Crystal	Space group	Theory	Result
Ge<sub>2</sub>NiPtSr	I-4m2, No. 119	r²SCAN	principal component of the electric field gradient at the strontium site -2.62 ×10²¹ V/m²; η of the EFG at Sr 0.00; unsigned quadrupole coupling constant (QCC) of Sr 19.3 MHz; highest pure quadrupole resonance frequency of strontium 3.22 MHz; principal component of the electric field gradient at the nickel site 0.77 ×10²¹ V/m²; η of the EFG at Ni 0.00
Cu<sub>2</sub>HfS<sub>3</sub>	C2/m, No. 12	r²SCAN	principal component of the electric field gradient at the hafnium site -11.3 ×10²¹ V/m²; η of the EFG at Hf 0.60; unsigned quadrupole coupling constant (QCC) of Hf 918 MHz; highest pure quadrupole resonance frequency of hafnium 189 MHz
Ag<sub>8</sub>F<sub>6</sub>O	R-3, No. 148	r²SCAN	principal component of the electric field gradient at the oxygen site 7.62 ×10²¹ V/m²; η of the EFG at O 0.00; unsigned quadrupole coupling constant (QCC) of O 4.71 MHz; highest pure quadrupole resonance frequency of oxygen 1.41 MHz; principal component of the electric field gradient at the fluorine site 6.15 ×10²¹ V/m²; η of the EFG at F 0.61
RbTlNpF6	P-31c	r2SCAN+U	principal component of the electric field gradient at the rubidium site 3.40 ×10²¹ V/m²; η of the EFG at Rb 0.00; unsigned quadrupole coupling constant (QCC) of Rb 11.0 MHz; highest pure quadrupole resonance frequency of rubidium 5.48 MHz; principal component of the electric field gradient at the thallium site 9.82 ×10²¹ V/m²; η of the EFG at Tl 0.00